First-principles data

| compound | symmetry | functional | ΔH_f [eV/atom] |
|---|---|---|---|
| KCr20S32 | Cm, #8 | r²SCAN | -0.99 |